SrCaSe2 (space group R-3m) was studied in r²SCAN+rVV10 and r²SCAN, where its average LO phonon energy equals 29 meV.
Within r2SCAN, BaGaGeH (space group P3m1) is found to have an average LO phonon energy of 37 meV.
PbAlO(BO3) (space group Pnma) was studied in r2SCAN, where its average LO phonon energy equals 60 meV.
BeH₄O₄P₂ (space group P4₁2₁2) was studied in r²SCAN+rVV10 and r²SCAN, where its average LO phonon energy equals 63 meV.
In₂P₄Sr₃ (space group Pnnm) was studied in r²SCAN+rVV10 and r²SCAN, where its average LO phonon energy equals 31 meV.
Within r2SCAN, Mg3As2 (space group Ia-3) is found to have an average LO phonon energy of 37 meV.
Within r2SCAN, S₃Sr₂Zn (space group Pnma) is found to have an average LO phonon energy of 34 meV.
NaS₂Tb (space group R3̄m) was studied in r2SCAN, where its average LO phonon energy equals 38 meV.